Computed values

compound	case	theory	remark	total magnetic moment per cell [Bohr magnetons]	max. atomic spin moment m_s [Bohr magnetons]
Bi3 Sb1 Se3 Te3	Br_Se center (next to 3 Bi) in a sheet, 1 out of 6	DFT-PBE	doubtful	0.478	0.027